DFT results

- gaseous Ga(SH)3: PBE0-D3(BJ) Ga-S bond distance, center to ligand 2.186 Å, IAO atomic charge at the Ga centre 0.55 e, central-atom Ga charge from Bader charge analysis 1.28 e